First-principles data

| compound | symmetry | theory | result |
|---|---|---|---|
| PtIrBa$_{2}$N | P4/mmm | r2SCAN+rVV10 | occupation n_5p per Ba atom 6.0; DOS-weighted average of E − E$_{F}$ over occupied Ba 5p states -13.07 eV; occupation n_5d per Ir atom 7.7; DOS-weighted average of E − E$_{F}$ over occupied Ir 5d states -2.53 eV; occupation n_5d per Pt atom 9.5; DOS-weighted average of E − E$_{F}$ over occupied Pt 5d states -1.59 eV |
| LaCaSr | P4/nmm | r²SCAN | occupation n_5d per La atom 2.4; DOS-weighted average of E − E$_{F}$ over occupied La 5d states -0.82 eV; occupation n_4f per La atom 0.1; DOS-weighted average of E − E$_{F}$ over occupied La 4f states -0.61 eV |
| Zn$_{4}$PdLa | Pmma | r²SCAN | occupation n_5d per La atom 2.8; DOS-weighted average of E − E$_{F}$ over occupied La 5d states -2.04 eV; occupation n_4f per La atom 0.2; DOS-weighted average of E − E$_{F}$ over occupied La 4f states -1.57 eV; occupation n_4d per Pd atom 9.5; DOS-weighted average of E − E$_{F}$ over occupied Pd 4d states -3.71 eV |
| Ni$_{3}$Ge$_{2}$S$_{2}$ | R$\bar{3}$m | r²SCAN | occupation n_3p per S atom 4.5; DOS-weighted average of E − E$_{F}$ over occupied S 3p states -4.69 eV |
| Zr3Cu | Imm2 | r²SCAN | occupation n_4d per Zr atom 3.2; DOS-weighted average of E − E$_{F}$ over occupied Zr 4d states -1.56 eV; occupation n_3d per Cu atom 9.6; DOS-weighted average of E − E$_{F}$ over occupied Cu 3d states -3.54 eV |
| La2MgMnO6 | C2/m | r2SCAN+U | occupation n_2p per O atom 5.0; occupied O 2p band center relative to the valence band maximum -1.93 eV |
| Sn$_{2}$Zr$_{3}$S$_{8}$ | C2/m | r2SCAN+rVV10 | occupation n_4d per Zr atom 2.6; occupation n_5s per Sn atom 1.9; occupied Sn 5s band center relative to the valence band maximum -5.44 eV; occupation n_5p per Sn atom 1.5; occupation n_3p per S atom 4.6; occupied S 3p band center relative to the valence band maximum -2.99 eV |
| In$_{4}$Br$_{3}$F | Pmn2$_{1}$ | r2SCAN+rVV10 | occupation n_5s per In atom 1.7; occupied In 5s band center relative to the valence band maximum -3.39 eV; occupation n_5p per In atom 0.9; occupied In 5p band center relative to the valence band maximum -3.72 eV; occupation n_4p per Br atom 5.3; occupied Br 4p band center relative to the valence band maximum -3.31 eV |
| AgVTi$_{2}$ | P4/mmm | r²SCAN | occupation n_3d per Ti atom 2.9; DOS-weighted average of E − E$_{F}$ over occupied Ti 3d states -1.35 eV; occupation n_3d per V atom 4.0; DOS-weighted average of E − E$_{F}$ over occupied V 3d states -1.33 eV; occupation n_4d per Ag atom 9.7; DOS-weighted average of E − E$_{F}$ over occupied Ag 4d states -5.42 eV |
| C$_{15}$H$_{10}$ClNO$_{4}$S | P$\bar{1}$ | r2SCAN+rVV10 | occupation n_2p per N atom 3.7; occupied N 2p band center relative to the valence band maximum -5.66 eV; occupation n_3p per S atom 1.4; occupied S 3p band center relative to the valence band maximum -7.66 eV; occupation n_3p per Cl atom 5.1; occupied Cl 3p band center relative to the valence band maximum -3.13 eV |
| SnKFrO$_{3}$ | C2/c | r²SCAN | occupation n_3p per K atom 6.0; occupied K 3p band center relative to the valence band maximum -12.29 eV; occupation n_5s per Sn atom 0.7; occupied Sn 5s band center relative to the valence band maximum -5.75 eV; occupation n_5p per Sn atom 1.0; occupied Sn 5p band center relative to the valence band maximum -3.06 eV |
| TaPbRbS$_{4}$ | P2$_{1}$/m | r2SCAN+rVV10 | occupation n_4p per Rb atom 6.0; occupied Rb 4p band center relative to the valence band maximum -9.85 eV; occupation n_6s per Pb atom 2.0; occupied Pb 6s band center relative to the valence band maximum -6.46 eV; occupation n_6p per Pb atom 1.4; occupation n_5d per Ta atom 3.6 |
| Al$_{3}$RuSc$_{2}$ | P6$_{3}$/mmc | r²SCAN | occupation n_3d per Sc atom 1.8; DOS-weighted average of E − E$_{F}$ over occupied Sc 3d states -1.71 eV; occupation n_4d per Ru atom 7.6; DOS-weighted average of E − E$_{F}$ over occupied Ru 4d states -2.20 eV; occupation n_3p per Al atom 2.4; DOS-weighted average of E − E$_{F}$ over occupied Al 3p states -3.11 eV |
| Pb$_{3}$Po$_{2}$At$_{2}$ | C2/m | r2SCAN+rVV10 | occupation n_6p per At atom 5.2; occupied At 6p band center relative to the valence band maximum -2.39 eV |
| VAlLiF$_{6}$ | P$\bar{3}$1c | r2SCAN+U | occupation n_3p per Al atom 0.5; occupied Al 3p band center relative to the valence band maximum -7.75 eV; occupation n_3d per V atom 3.4; occupied V 3d band center relative to the valence band maximum -0.68 eV; occupation n_2p per F atom 5.7; occupied F 2p band center relative to the valence band maximum -6.43 eV |
| Y$_{4}$BaSi$_{5}$O$_{17}$ | P2$_{1}$/m | r²SCAN | occupation n_2p per O atom 5.1; occupied O 2p band center relative to the valence band maximum -2.22 eV |